Simulation summary

Sc2WRu3 (Cmmm, #65); r2SCAN; elastic constant (C11): 325 GPa; elastic constant (C12): 145 GPa; elastic constant (C13): 96.0 GPa; elastic constant (C22): 325 GPa; elastic constant (C23): 123 GPa; elastic constant (C33): 368 GPa
RbAg2VS4 (Ama2, #40); r2SCAN+rVV10; nearest neighbours (V–S): 2.14 Å; nearest neighbours (Ag–S): 2.46 Å; nearest neighbours (Rb–S): 3.34 Å
Rb2HgI2F2 (I4/mmm); r2SCAN+rVV10; volume: 28.8 Å³/atom
LaMnN3 (C2/m, #12); HSE06; calculated least direct gap: 2.20 eV
KFePd3O8 (Cm, #8); r2SCAN; electrons per atom (filled shells, K 3p): 6.0; band centre from the valence band top (filled shells, K 3p): -12.97 eV; electrons per atom (filled shells, Fe 3d): 5.7; band centre from the valence band top (filled shells, Fe 3d): -4.34 eV; electrons per atom (filled shells, Pd 4d): 7.9; band centre from the valence band top (filled shells, Pd 4d): -4.43 eV
NH4OCN (P4/nmm); r2SCAN+rVV10; mean Bader basin volume (C): 6.8 Å³; mean Bader basin volume (H): 2.5 Å³; mean Bader basin volume (O): 17.8 Å³; mean Bader basin volume (N): 16.4 Å³
NbCrGaC (P-3m1, #164); r2SCAN; absorption of a small sphere in water (400 to 700 nm): 11 μm²/μm³; absorption of a small sphere in water (700 to 1350 nm): 4.3 μm²/μm³
Ti2PtCu3 (Fddd, #70); r2SCAN; interband ε2 (0.5 eV): 95; interband ε2 (0.75 eV): 67; interband ε2 (1 eV): 36; interband ε2 (1.25 eV): 27; interband ε2 (1.5 eV): 23; interband ε2 (2 eV): 22
ZnMn4F10 (R-3m); r2SCAN+U; hole mass (in the ab plane): 6.4 m_e
MgRh2PdB (P4/mmm, #123); r2SCAN; interband ε2 (0.5 eV): 28; interband ε2 (0.75 eV): 19; interband ε2 (1 eV): 22; interband ε2 (1.25 eV): 31; interband ε2 (1.5 eV): 34; interband ε2 (2 eV): 24
RuZn5 (Immm, #71); r2SCAN; permittivity at 633 nm (ε1): 6.0; permittivity at 633 nm (ε2): 14
K3PtP2 (C2/c, #15); r2SCAN+rVV10; states at the Fermi level per eV per atom of its element (Pt 5d): 0.16; states at the Fermi level per eV per atom of its element (P 3p): 0.25